HSE06 hybrid DFT run on Y3AsSe3 (space group Pm-3m) finished: computed band gap = 0.8 eV
G0W0 with spin-orbit coupling run on lithium hexafluoroniobate (space group R-3) finished: computed band gap = 9.8 eV
HSE06 hybrid DFT run on Ca5Sb4O15 (space group P-3c1) finished: computed band gap = 3.1 eV
r2SCAN meta-GGA run on Zr5SiBi3 (space group P6_3/mcm) finished: computed band gap = 0.0 eV